## Ba2P2Sc (C2/c), Vac_{P} (q = 0) defect, 30-atom simulation cell, with respect to the elemental phases
HSE results
remark: doubtful: it includes the strain energy of another functional's geometry
defect formation enthalpy ΔHf: 4.24 eV

## Al5W2 (P4/mbm), Vac_{W} (q = 0) defect, 42-atom supercell, W-rich conditions
HSE results
remark: doubtful: it includes the strain energy of another functional's geometry
defect formation enthalpy ΔHf: 1.15 eV

## Ni6P4Sc (P-6m2), Vac_{P} (q = 0) defect (6-fold site), 33-atom simulation cell, with respect to the elemental phases
GGA-PBEsol results
defect formation enthalpy ΔHf: 1.71 eV

## In2NTi6 (P-3m1), O_{i} (q = 0) defect, 27-atom simulation cell, with respect to the elemental phases
r²SCAN results
defect formation enthalpy ΔHf: -3.70 eV

## Cd3Pb4S5Te2 (P1), Vac_{Pb} (q = 0) defect (site 1 of 4), 28-atom simulation cell, with respect to the elemental phases
GGA-PBEsol results
defect formation enthalpy ΔHf: 1.84 eV

## Zr6CoSn2 (P-62m), neutral Zr-on-Sn antisite, 27-atom cell, from the pure elements
optB86b-vdW results
remark: doubtful: it includes the strain energy of another functional's geometry
defect formation enthalpy ΔHf: 1.72 eV

## As3Ga2In4Sb3 (P1), Ga_{Sb} (q = 0) defect (next to 1 Ga and 3 In), 36-atom simulation cell, with respect to the elemental phases
r²SCAN results
remark: doubtful
defect formation enthalpy ΔHf: 1.32 eV

## W3VS7Se (Pm), neutral S vacancy (site 1 of 7), 24-atom cell, from the pure elements
TM results
remark: doubtful: it includes the strain energy of another functional's geometry
defect formation enthalpy ΔHf: 3.35 eV

## Au3BaSi (I4mm), Ba_{i} (q = 0) defect, 25-atom simulation cell, with respect to the elemental phases
r²SCAN+SOC results
remark: doubtful: it includes the strain energy of another functional's geometry
defect formation enthalpy ΔHf: 2.13 eV

## Al4CdP4Se (R3m), P_{Al} (q = 0) defect (site 1 of 4), 40-atom simulation cell, with respect to the elemental phases
HSE results
remark: doubtful: it includes the strain energy of another functional's geometry
defect formation enthalpy ΔHf: 3.53 eV

## Cr3Ta4 (P6/mmm), Vac_{Ta} (q = 0) defect (15-fold site), 28-atom supercell, Cr-rich conditions
WC results
remark: doubtful: it includes the strain energy of another functional's geometry
defect formation enthalpy ΔHf: 4.81 eV

## As4Ga3In5P4 (R3m), Vac_{P} (q = 0) defect (site 1 of 4), 48-atom simulation cell, with respect to the elemental phases
GGA-PBEsol results
defect formation enthalpy ΔHf: 2.44 eV